[HSE] Na-substituted wurtzite ZnO, 8.33% on cation sites, with 4.17% of O sites vacant to compensate, stress-free, one quasi-random Zn44Na4O46 cell (remark: not checked against measurements): √(C_33^D/ρ) = 6.06 km/s
[rev-vdW-DF2] reaction Ru(Me-amd)2(CO)2* → Ru(Me-amd)(CO)2* + Me-amd* on Al-terminated RuAl(100) precovered with 13.6 H per nm², 1.61 nm² cell, Me-amd: N,N'-dimethylacetamidinate (remark: this method missed its lab check on clean surfaces' barriers; the barrier may be far too high, as the path may not begin at the reactant's lowest pose; DFT didn't follow the whole path): activation energy (E_a) relative to the adsorbed reactant state = 1.18 eV
[PBE0-D3(BJ)/SMD//B3LYP-D4] germanium-silicon bond oxidation by an aqueous etchant of H2O2 plus NH3 in the GeH3-SiH3 cluster used to model SiGe, 3 further explicit waters, etchant at 1 mol/L, its parts already together, multistep oxidation (remark: this method missed its lab check): Gibbs free energy of the reactant complex relative to the separated reactants at 25 °C = 27.3 kJ/mol, first transition-state free energy referenced to the reactants at infinite separation (silicon–oxygen bond formation, 25 °C) = 60.0 kJ/mol, Gibbs free energy of the intermediate (bond intact) relative to the separated reactants at 25 °C = 55.8 kJ/mol, Gibbs energy of the second transition state relative to the separated reactants (Ge-O forms, Ge-Si breaks, O-O breaks and H transfer, 25 °C) = 73.8 kJ/mol, ΔG(separated reactants → product complex) at 25 °C = -384.5 kJ/mol
[transition-state theory on ωB97M-V//r²SCAN+rVV10] SiO2(101) surface (α-cristobalite) bearing 4.9 OH/nm² as single silanols, reaction O-Mn(C5H5)* + N2H4 → O-Mn(NHNH2)* + CpH (co-reactant's ligand exchange; following O-H* + MnCp2 → O-Mn(C5H5)* + CpH; the grafted Mn is bonded to one O and one OH of the surface), 1.63 nm² cell (remark: r2SCAN+rVV10 missed its lab check on barriers; the products lie above the transition state; the reference surface isn't in its lowest form): log10 k_ads→TS (k in s⁻¹) at 400 °C = 3.2
[LAK with a full core hole on r²SCAN geometries] amorphous In-Ga-O with In:Ga = 1:1, mean spectrum of 8 random O atoms, defect-free, quenched sample 8, 1 eV broadening, energy scale calibrated to ZnO's measured peak (remark: not checked against measurements; a learned potential made the glass): peak absorption cross section at the oxygen K edge (1st peak out of 2) = 1.07 Mb, O K-edge XANES peak height (absolute cross section, 2nd of 2 peaks) = 0.79 Mb
[ωB97M-V//r²SCAN+rVV10] acetylacetone (enol) adsorbed on diamond(111), with one H on each top C atom, coverage 1.14 per nm², intact (remark: not checked against measurements): E_ad (negative values indicate attraction to the surface) = -0.63 eV
[HSE06 on r²SCAN geometries] amorphous In-Ga-Zn-O (In:Ga:Zn = 3:1:1), O atom (bonded to 4 In at 2.12 to 2.37 Å), defect-free, quenched sample 7 (remark: such values missed their lab check; a learned potential made the glass): ¹⁷O NMR quadrupolar coupling parameter C_Q = -2.23 MHz
[DFT-LDA] wurtzite-type Al0.75Sc0.25N containing Si at 6.25% of cation sites and charge-balancing cation vacancies at 2.08% of cation sites, (0001) film at -1% biaxial strain, one quasi-random Al32Sc12Si3N48 cell, uniform polarization reversal through the layered hexagonal structure (remark: not checked against measurements): polarization reversal barrier = 308.4 meV per formula unit, E_reversed − E_initial (dopants fixed in place) = -2.2 meV per formula unit, half the switched polarization along c = 122.5 μC cm⁻²
[DLPNO-CCSD(T)/CBS//B3LYP-D4 plus ωB97M-V/SMD solvation] the aqueous cleavage of the Si-H bond of SiH(SiH3)F-H (a cluster model of silicon) by HF2⁻, 3 further explicit waters, etchant at 1 mol/L, associative path (remark: this method missed its lab check): ΔG‡(25 °C, largest rise from reactants or any earlier minimum) = 60.9 kJ/mol, log10 of the pseudo-first-order Eyring rate constant per bond in s⁻¹ at 25 °C and 1 mol/L etchant = 2.1
[LC-ωPBE-D3(BJ)/SMD//B3LYP-D4] the aqueous cleavage of the Si-Si bond of Si(SiH3)F2-SiH3 (a cluster model of silicon) by F⁻, 6 further explicit waters, etchant at 1 mol/L, associative path (remark: this method missed its lab check): Gibbs free energy of activation ΔG‡ at 25 °C for the greatest climb from the reactants or any previously reached minimum (whether or not on the path) = 76.8 kJ/mol, log10 of the pseudo-first-order Eyring rate constant per bond in s⁻¹ at 25 °C and 1 mol/L etchant = -0.7
[HSE06 on r²SCAN geometries] amorphous In-Ga-Zn oxide (In:Ga:Zn = 1:4:1), Ga atom (neighbours O at 1.83, 1.84 and 1.89 Å; H at 1.56 Å; nearest metal Ga at 3.12 Å; 1.5 Å from the defect) at an O vacancy holding two H (charge +2; as one H on metal and a hydroxyl; the missing O was bonded to 3 Ga; nearest metals Ga at 1.5 Å, Zn at 2.9 Å, Ga at 3.0 Å, Ga at 3.0 Å and Ga at 3.0 Å) (remark: such values missed their lab check; a learned potential made the glass; includes a lasting rearrangement of the glass): ⁷¹Ga quadrupole coupling constant (C_Q) = -20.0 MHz, EFG asymmetry parameter η = 0.45
[r²SCAN on r²SCAN+rVV10 geometries] OH-terminated bixbyite Y2O3(111) with a bridging OH density of 3.1 nm⁻², surface O atom (bonded to 2 Y, and to Si of the adsorbate; 0.2 Å above the adsorbate-free surface's top heavy atom) beside the adsorbed product of the step O-H* + SiH3(NiPr2) → O-SiH3* + HNiPr2, coverage 0.52 per nm² (remark: the product may have lower forms): ground-state Bader charge of O = -1.59 e, O Bader charge (core-hole state, incl. hole charge) = -0.90 e
[RPBE] H diffusion along the Σ9 (221)[1-10] symmetric tilt grain boundary in fcc Ir (remark: the same calculation in r2SCAN missed its lab check): interstitial H migration energy along [1-10] = 0.17 eV, interstitial H migration energy along [11-4] = 0.86 eV
[r²SCAN] amorphous In-Ga-Zn-O (In:Ga:Zn = 3:2:1), O atom (bonded to 1 In, 1 Ga and 2 Zn at 1.89 to 2.13 Å), defect-free, quenched sample 8 (remark: such values missed their lab check; a learned potential made the glass): ¹⁷O NMR quadrupolar coupling parameter C_Q = 2.57 MHz, EFG asymmetry parameter η = 0.66
[HSE] cubic BN, boron vacancy, net spin 2 μB at charge +1 and 3 μB at charge 0, in a metastable form at charge +1 (remark: may be a broken-symmetry spin state): (+/0) defect level above the top of the valence band = 0.21 eV, donor ionization energy (+/0) = 5.58 eV
[PBE0-D3(BJ)//ωB97X-D3(BJ)] gas-phase ion-pair formation e⁻ + HfMe(NMe2)2 → HfMe(NMe2)⁻ + NMe2⁺ (rearranged) + e⁻ (remark: not checked against measurements): minimum energy thermochemically required for the reaction at 0 K = 9.52 eV
[B3LYP-D4/C-PCM] first transition state of Sn-O bond breaking in the aqueous etching of SnO2 by H3PO4 (modeled with the Sn(OH)3-OSn(OH)3 cluster), 6 further explicit waters, etchant at 1 mol/L, a path on which the metal first binds the new group; at this point: Sn-O forms: tin–oxygen separation along the bond to the leaving group = 2.069 Å, absolute value of the imaginary frequency = 73 cm^-1, incipient Sn–O bond length = 3.285 Å, angle between the forming bond and the leaving-group bond = 68 deg
[HSE06 on r²SCAN geometries] cubic InP in F-43m, No. 216, Si_P substitutional defect in the P core of a pure-edge Lomer dislocation, Burgers vector 1/2⟨110⟩, line along ⟨110⟩, glide plane (001), core structure: 5/7 ring, one defect per 16.7 Å of line (remark: not checked against measurements; the crystal between the cell's cores is strongly sheared): ground-state charge of the core-segregated defect with E_F at the middle of the band gap = -1 e, lowest-formation-energy charge state in the bulk crystal, E_F at midgap = -1 e, ε(0/-1) − E_VBM in the bulk = 0.14 eV
[PBEsol + Landauer transport] (21-31) twin boundary in hcp ruthenium containing chlorine impurities, substituting for Ru, 1.07 solute atoms per nm² (remark: the same calculation in r2SCAN missed its lab check on pure metals' clean boundaries; may not be converged): solute contribution to the specific grain boundary resistance = 0.050 fΩ m², RA = 0.817 fΩ m², mean probability of electron backscattering at the interface = 55.2 %, Landauer conductance per unit area = 0.6763 ×10¹⁵ S/m²
[HSE] an O vacancy near the interface of Al2O3 on GaN(0001), 1.1 Å into the amorphous Al2O3 from interface 2, the N face, (000-1), of GaN against Al2O3, total charge +2, reaction: among the atoms of H in the O vacancy + H on a nearby anion, a step that breaks N-H, Al-H, Al-O, Al-H and Al-O and forms N-Al, Al-H, Al-H and O-H (remark: one path at one site in one model; not checked against measurements): reaction energy (negative = exothermic) = -0.17 eV
[HSE06 on r²SCAN geometries] GaAs (F-43m) with Sb on 3.12% of the As sites (6.9×10²⁰ cm⁻³), periodic array of neutral dopants, at the undoped r2SCAN lattice, no spin-orbit coupling (remark: not checked against measurements): energy separation of the L valley from the lowest conduction band minimum in the undoped crystal = 0.411 eV, dopant-induced change in the L-valley offset from the conduction band edge = -0.014 eV
[r²SCAN + a Boltzmann size-effect model] Nb3B4 in Immm, (111) top surface, current along [1-10], single crystal with fully diffuse surfaces (remark: not checked against measurements; its bulk resistivity comes from a calculation that missed its lab check): ρ_film (5 nm, 295 K) = 16.6 uOhm cm, ρ_film (10 nm, 295 K) = 12.9 uOhm cm, ρ_film (20 nm, 295 K) = 11.0 uOhm cm
[GGA-PBEsol] tetragonal VAl3 in I4/mmm, No. 139, D022 structure, in tension along [001], other stresses relaxed (remark: the same calculation in r2SCAN missed its lab check; in r2SCAN an instability sets in before the peak): ideal tensile strength (first maximum of the true stress) = 31.0 GPa
[LAK + defect scattering theory] cubic Cu in Fm-3m, No. 225, copper vacancy complexed with interstitial nitrogen: residual resistivity per atomic percent in the dilute limit = 10.1 μΩ cm per at.%
[BEEF-vdW on rev-vdW-DF2 geometries] uncoated beta-Ga2O3(010), ordered monolayer of the sulfonic acid C6H6O3S (R-SO3H → RSO3* + H*, R = phenyl, H* on a surface anion), 1.46 molecules per nm², 1 per cell (remark: this kind of calculation missed its lab check; such changes were mostly too negative): work function shift relative to the uncoated surface, from the vacuum potential step in the absence of band bending = -0.72 eV
[transition-state theory on r²SCAN+rVV10] GaN(0001), with OH on three in four of the top Ga atoms and H2O on the rest, reaction O-H* + TiCl4 → O-TiCl3* + HCl (first ligand exchange), 1.05 nm² cell (remark: this method missed its lab check on barriers; a higher saddle may lie on the way; other bonds change too; the polar slab has an unscreened field; the saddle may be that of another motion): log10 of the number of barrier crossings per second per free site from the gas at 1 Torr, 300 °C = 1.4, log10 of the number of barrier crossings per second per free site from the gas at 1 Torr, 400 °C = 1.4, log10 k_ads→TS (k in s⁻¹) at 100 °C = -4.8, log10 k_ads→TS (k in s⁻¹) at 200 °C = -0.8, log10 k_ads→TS (k in s⁻¹) at 300 °C = 1.7, log10 k_ads→TS (k in s⁻¹) at 400 °C = 3.6
[RPBE//r²SCAN+rVV10] β-ZrF4(100) with one additional formula unit of ZrF4, reaction Zr* + NMe3(g) → Zr(NMe3)* at the added Zr atom (originally bonded to 6 F), 1.54 nm² cell (remark: not checked against measurements): reaction energy of the ligand's uptake = -0.55 eV
[harmonic transition-state theory on optB88-vdW//rev-vdW-DF2] reaction Ni(Me-amd)2* + H* → Ni(Me-amd)* + HMe-amd* on Al-terminated NiAl(100), HMe-amd: N,N'-dimethylacetamidine, Me-amd: N,N'-dimethylacetamidinate (remark: the same calculation in rev-vdW-DF2 missed its lab check on barriers; a lower path, on which other bonds change too, may exist; the barrier may be far too high, as the path may not begin at the reactant's lowest pose): log10(k_f/s⁻¹) at 200 °C, per site at unit coverages = -5.0, log10(k_f/s⁻¹) at 300 °C, per site at unit coverages = -1.8, log10(k_f/s⁻¹) at 400 °C, per site at unit coverages = 0.4, log10 of the backward rate constant in site⁻¹ s⁻¹ at 300 °C and unit coverages = -5.3
[rev-vdW-DF2//r²SCAN+rVV10] 6-coordinate surface site on α-AlF3(01-12), reaction Al(NMe3)* + NMe3(g) → Al(NMe3)2* at a top Al atom (originally bonded to 6 F), 1.92 nm² cell (remark: not checked against measurements; a state may be metastable): reaction energy of the ligand's uptake = 0.19 eV
[r²SCAN on r²SCAN+rVV10 geometries] bare GaAs (110) substrate, surface As atom (bonded to H and 3 Ga; 0.4 Å below the adsorbate-free surface's top heavy atom) beside the adsorbed product of the step MeOH → OMe* + H* (MeOH dissociates at a bond to H), coverage 0.74 per nm² (remark: the product may have lower forms): ground-state Bader charge of As = -0.29 e, As Bader charge (core-hole state, incl. hole charge) = -0.36 e
[optB88-vdW//rev-vdW-DF2] CH3 adsorbed on Si-terminated CoSi2(111) precovered with 1.3 iPr-amd per nm², 1.49 nm² cell, iPr-amd: N,N'-diisopropylacetamidinate (remark: the same calculation in rev-vdW-DF2 missed its lab check on clean surfaces; the clean surface's cell may differ in width): shift in adsorption energy vs. the clean surface (positive if weaker) = 0.06 eV
[HSE06 (relaxed in HSE06) + transition-state theory with r²SCAN prefactors] interstitial H2 molecule in 2:2:1 amorphous In-Ga-Zn oxide (ratio In:Ga:Zn), mean over sites beside voids (remark: a learned potential made the glass; not checked against measurements): log10 rate of the lowest-barrier H2 diffusion hop, in s⁻¹, charge state 0, T = 100 °C = 4.0, log10 rate of the lowest-barrier H2 diffusion hop, in s⁻¹, charge state 0, T = 250 °C = 6.5, log10 rate of the lowest-barrier H2 diffusion hop, in s⁻¹, charge state 0, T = 400 °C = 7.9